Simulation summary

α-quartz SiO2 [P3221], Cr on Si's site, charge 0, spin 1, about C2 symmetry, nucleus: O with 2 Si at 1.61 Å, 3.53 Å from the atom with the most spin, mean of 2 alike; HSE06; isotropic ¹⁷O HFCC -0.68 MHz; uniaxial hyperfine constant b of the oxygen-17 nucleus (A∥ = a + 2b) -0.27 MHz; ¹⁷O nuclear quadrupole coupling e²Qq/h -5.41 MHz; quadrupole asymmetry parameter 0.22; atomic spin population (Voronoi partitioning) 0.001 electrons; net p-electron spin within the atom's projector augmented-wave sphere 0.001 electrons
monoclinic HfO2 [P21/c], Au on Hf's site, charge -2, spin 1/2, about C1 symmetry, nucleus: O with 4 Hf at 2.10 to 2.29 Å, 4.47 Å from the atom with the most spin; PBEsol on HSE06 geometries; isotropic ¹⁷O HFCC -5.95 MHz; uniaxial hyperfine constant b of the oxygen-17 nucleus (A∥ = a + 2b) -2.17 MHz; ¹⁷O nuclear quadrupole coupling e²Qq/h -0.66 MHz; atomic spin population (Voronoi partitioning) 0.014 electrons